DFT results

ErIrSi3 (space group I4mm, no. 107)
functional: DFT (PBEsol)
net magnetization: 0.50 μB per atom

CrRh2S4 (space group Fd-3m)
functional: DFT-LDA
net magnetization: 0.00 μB per atom

Fe5Sn (space group P-3m1), -4.5% biaxial strain in the (0001) plane
functional: HSE06 hybrid DFT
net magnetization: 2.29 μB per atom

Fe2CoMn3Ni2 (space group R3m, no. 160)
functional: DFT (PBEsol)
remark: doubtful
net magnetization: 0.35 μB per atom